Calculated properties

## TS for the homogeneous vapor-phase exchange of ligands that converts MoO2Cl2 and SiH2Cl2 into MoH(O)2Cl and SiHCl3, along the singlet reaction coordinate
ωB97X-D3(BJ) results
bond-forming Si···Cl distance: 2.33 Å
Mayer's bond order for the nascent silicon-chlorine bond: 0.64

## gas-phase ion-pair formation e⁻ + YH(OMe)2 → YH(OMe)⁺ + OCH3⁻ + e⁻
CCSD(T)//ωB97X-D3(BJ) results
remark: not checked against measurements
thermochemical threshold at 0 K: 9.25 eV

## tungsten carbide (WC) in P-6m2, freestanding [10-10]-oriented nanowire, 0.46 nm in diameter,, 8 atoms per unit cell, composition W4C4, T = 300 K, transport along the wire axis
PBEsol on rescaled r2SCAN geometries results
remark: not checked against measurements; partly reconstructed from the ideal cut
ballistic conductance at E − E_F = -0.2 eV: 0.725 G₀
ballistic conductance at E − E_F = -0.1 eV: 0.0231 G₀
ballistic conductance at E − E_F = +0.1 eV: 0.0311 G₀
ballistic conductance at E − E_F = +0.2 eV: 0.606 G₀

## scission of CHOH* into HCO* and H* on the (011) face of IrSi terminated by Si (axes b < a < c)
harmonic transition-state theory on RPBE//rev-vdW-DF2 results
log10(k_1/s⁻¹), forward step, T = 200 °C: 6.2
log10(k_1/s⁻¹), forward step, T = 300 °C: 7.3
log10(k_1/s⁻¹), forward step, T = 400 °C: 8.0
log10 of the reverse rate constant in s⁻¹ at 300 °C, per site at unit coverages: 0.8

## an isolated pair of neutral Al and Bi atoms, lowest electronic state found
scalar-relativistic r2SCAN results
relative energy E_rel of the second-lowest vs. the lowest electronic configuration found at 0.6 Å: 0.16 eV
relative energy E_rel of the second-lowest vs. the lowest electronic configuration found at 2 Å: 0.28 eV
relative energy E_rel of the second-lowest vs. the lowest electronic configuration found at 2.2 Å: 0.30 eV
relative energy E_rel of the second-lowest vs. the lowest electronic configuration found at 2.4 Å: 0.57 eV

## substitutional aluminum on the titanium site in an orthorhombic Hf0.5Zr0.5O2 capacitor with TiN(111) top and bottom electrodes, in the outermost electrode layer at interface 1, site coordinated by 3 N, 1 O and 1 Zr, areal density 6.3×10¹³ cm⁻²
hybrid DFT (HSE06) results
remark: one site in one model; includes another atom's leaving its site; run without spin; a hybrid's energy for a metal is a doubtful reference; not checked against measurements
formation enthalpy at the electrode's Fermi energy, relative to fcc Al and hcp Ti metals: 0.97 eV

## tetragonal rutile stannic oxide, interstitial Mn, minimum-energy geometry along the jump path
DFT (r2SCAN) results
remark: the supercell may bias an open shell's anisotropy; not checked against measurements
min eig(P_ij), elastic dipole tensor, q = +3, E_F − E_VBM = 0 (positive for expansion): 8.1 eV
intermediate principal double-force moment of the defect (elastic dipole, positive = expansive), charge +3, Fermi level at the top of the valence band: 10.8 eV
maximum eigenvalue of the elastic dipole tensor P_ij for q = +3 and E_F = E_VBM (positive = expansive): 17.8 eV

## reaction SiCl2SiCl3* → SiCl3* + SiCl2* on Si-terminated tetragonal MoSi2(112) precovered with 7.3 N per nm², slab cell with a surface area of 1.24 nm²
harmonic transition-state theory on r2SCAN+rVV10//rev-vdW-DF2 results
remark: the same calculation in rev-vdW-DF2 missed its lab check on clean surfaces' barriers; the surface itself rearranges; the layer has a lower arrangement that the search missed; may include a further rebuilding of the surface; a lower path, on which other bonds change too, may exist
log10(k_1/s⁻¹), forward step, T = 200 °C: -2.3
log10(k_1/s⁻¹), forward step, T = 300 °C: 0.3
log10(k_1/s⁻¹), forward step, T = 400 °C: 2.1